Simulation summary

crystal	space group	case	functional	net spin within the atom's Voronoi cell [electrons]	spin-up minus spin-down s occupation in the atom's PAW sphere [electrons]	p-orbital spin population in the atom's PAW sphere [electrons]	Nd↑ − Nd↓ in the atom's PAW sphere [electrons]	atomic f spin population ρf (PAW sphere) [electrons]
α-Al2O3	R-3c	Ru on Al's site, charge 0, spin 1/2, about C3 symmetry, nucleus: Ru with 6 O at 2.00 to 2.03 Å, part of the defect and with the most spin	HSE	0.834	0.004	0.005	0.795	0.001